Crystal & System & Method & Remark & Energy cost of removal at the easiest site found, with any ligands abstracted from the surface [eV] \\
\hline
Si0.5Ge0.5(100)-(2×1), with one H on each dimer atom, after adsorbing 4.9 HF per nm² & removal of one surface atom as SiF4(g), 1.23 nm² cell & HSE06//r²SCAN+rVV10 & not checked against measurements; a rebuilt layer, which a real surface needn't reach; an upper bound; one random arrangement of the alloy & 2.06 \\
initially bare Cu(110), after adsorbing 8.4 O per nm² & removal of one surface atom as Cu(g), 0.72 nm² cell & RPBE//r²SCAN+rVV10 & not checked against measurements; a rebuilt layer, which a real surface needn't reach; an upper bound & 2.96 \\
(110)-oriented molybdenum with a clean surface & removal of one surface atom as Mo(g), 0.84 nm² cell & RPBE//r²SCAN+rVV10 & not checked against measurements; an upper bound & 7.07 \\
Cl-substituted, OH-terminated amorphous InGaZnO4 (rearranged, 1.7 OH nm⁻² replaced) & removal of one surface atom as ZnCl2(g), 1.16 nm² cell & RPBE//r²SCAN+rVV10 & not checked against measurements; an upper bound; one patch of a glass that a learned potential made & 2.83 \\
hydroxylated (-111) surface of monoclinic HfO2 (2.3 μ1-OH and 2.3 bridging OH per nm²) with 0.8 HCl per nm² adsorbed & removal of one surface atom as H2O(g), 1.31 nm² cell & RPBE//r²SCAN+rVV10 & not checked against measurements; an upper bound & 0.82 \\
initially clean NiAl(110) after adsorption of 4.3 I atoms per nm² & removal of one surface atom as Ni(g), 0.92 nm² cell & r²SCAN+rVV10 & not checked against measurements; an upper bound & 5.69 \\
F-adsorbed diamond(100) (θ = 15.8 F/nm², clean starting surface: 2×1, symmetric dimers) & removal of one surface atom as CF(g), 1.01 nm² cell & rev-vdW-DF2//r²SCAN+rVV10 & not checked against measurements; an upper bound; r2SCAN+rVV10's magnetism here may be an artefact & 8.46 \\
F-covered Al(110) at a coverage of 13.3 F atoms/nm², starting from the clean surface & removal of one surface atom as AlF3(g), 0.90 nm² cell & RPBE//r²SCAN+rVV10 & not checked against measurements; a rebuilt layer, which a real surface needn't reach; an upper bound & 1.62 \\
initially clean RuAl(110) after adsorption of 4.0 H atoms per nm² & removal of one surface atom as AlH3(g), 1.00 nm² cell & r²SCAN+rVV10 & not checked against measurements; an upper bound; r2SCAN+rVV10's magnetism here may be an artefact & 7.23 \\
initially bare rutile SnO2(110), after adsorbing 4.7 HCl per nm² & removal of one surface atom as H2O(g), 1.29 nm² cell & HSE06//r²SCAN+rVV10 & not checked against measurements; an upper bound; sensitive to the slab's thickness & 1.60 \\
Cl/O/Ru(0001) coadsorption system (7.9 Cl/nm² added to 1/4 ML of hcp-site O in a 2×2 pattern) & removal of one surface atom as RuCl(g), 1.01 nm² cell & rev-vdW-DF2//r²SCAN+rVV10 & not checked against measurements; an upper bound & 6.86 \\
initially bare Ge(100), with buckled dimers (p(2×2)), after adsorbing 3.1 HCl per nm² & removal of one surface atom as GeCl(g), 1.28 nm² cell & r²SCAN+rVV10 & not checked against measurements; an upper bound & 5.08 \\
initially bare Ir(100), after adsorbing 10.2 H per nm² & removal of one surface atom as Ir(g), 1.18 nm² cell & RPBE//r²SCAN+rVV10 & not checked against measurements; an upper bound & 6.98 \\
hydroxylated wurtzite ZnO(0001), with 5.6 bridging OH per nm², after adsorbing 3.7 HCl per nm² & removal of one surface atom as ZnCl2(g), 1.08 nm² cell & rev-vdW-DF2//r²SCAN+rVV10 & not checked against measurements; a rebuilt layer, which a real surface needn't reach; an upper bound; the polar slab has an unscreened field & 3.75 \\
initially bare a-Al2O3 with 2.7 HCl adsorbed per nm² & removal of one surface atom as AlCl3(g), 1.11 nm² cell & HSE06//r²SCAN+rVV10 & not checked against measurements; a rebuilt layer, which a real surface needn't reach; an upper bound; one patch of a glass that a learned potential made & 6.54 \\
initially bare TiN(100), after replacing 1.4 N per nm² by 3 F each & removal of one surface atom as TiF(g), 0.71 nm² cell & RPBE//r²SCAN+rVV10 & not checked against measurements; an upper bound & 5.81 \\
initially bare Rh(100), after adsorbing 20.9 O per nm² & removal of one surface atom as Rh(g), 1.15 nm² cell & rev-vdW-DF2//r²SCAN+rVV10 & not checked against measurements; a rebuilt layer, which a real surface needn't reach; an upper bound; its electronic state is in doubt; r2SCAN+rVV10's magnetism here may be an artefact; this coverage is unstable against its neighbours, or a lower structure was missed & 6.56 \\
initially bare bixbyite Y2O3(111), after adsorbing 1.5 HCl per nm² & removal of one surface atom as H2O(g), 1.94 nm² cell & r²SCAN+rVV10 & not checked against measurements; an upper bound & 3.49 \\
rearranged form of amorphous SiO2 with free OH, after adsorbing 0.7 HCl per nm² & removal of one surface atom as H2O(g), 1.45 nm² cell & rev-vdW-DF2//r²SCAN+rVV10 & not checked against measurements; a rebuilt layer, which a real surface needn't reach; an upper bound; one patch of a glass that a learned potential made & 4.33 \\
HCl-adsorbed AlN(10-10) (surface density 9.7 HCl nm⁻², no preadsorbed species) & removal of one surface atom as NH3(g), 0.93 nm² cell & HSE06//r²SCAN+rVV10 & not checked against measurements; a rebuilt layer, which a real surface needn't reach; an upper bound & 2.13 \\
clean p(2×2)-reconstructed Si(100) surface with asymmetric (buckled) dimers after uptake of 8.5 H atoms/nm² & removal of one surface atom as SiH2(g), 1.18 nm² cell & r²SCAN+rVV10 & not checked against measurements; a rebuilt layer, which a real surface needn't reach; an upper bound & 4.85 \\
Cl-substituted β-Si3N4(0001) (rearranged, initially clean, 1.3 N replaced per nm², 3 Cl per replaced N) & removal of one surface atom as SiCl4(g), 1.50 nm² cell & HSE06//r²SCAN+rVV10 & not checked against measurements; a rebuilt layer, which a real surface needn't reach; an upper bound & 9.44 \\
initially bare NiSi(010), in the setting Pnma, whose b is the shortest axis, after adsorbing 14.2 Br per nm² & removal of one surface atom as Ni(g), 1.13 nm² cell & r²SCAN+rVV10 & not checked against measurements; a rebuilt layer, which a real surface needn't reach; an upper bound; the starting surface has a lower form & 5.19 \\
4H-SiC(0001), with one H on each top Si atom, after adsorbing 6.1 O per nm² & removal of one surface atom as CO2(g), 0.98 nm² cell & r²SCAN+rVV10 & not checked against measurements; a rebuilt layer, which a real surface needn't reach; an upper bound; on the hexagonally stacked one of this polytype's two terraces; this coverage is unstable against its neighbours, or a lower structure was missed & 7.84 \\